| formula | method | remark | rate per path of hopping in the easiest direction (25 °C) [s⁻¹] | rate per path of hopping in the easiest direction (100 °C) [s⁻¹] | rate per path of hopping in the easiest direction (250 °C) [s⁻¹] | rate per path of hopping in the easiest direction (400 °C) [s⁻¹] |
|---|---|---|---|---|---|---|
| adsorbed Cr monomer on the p(2×2) buckled-dimer phase of clean Si(100) | transition-state theory on r2SCAN+rVV10 | this method missed its lab check on barriers; the adatom is metastable, as it's lower once it enters or rearranges the surface; probably depends on the cell's size | 160000 | 4.7e+06 | 2.2e+08 | 1.8e+09 |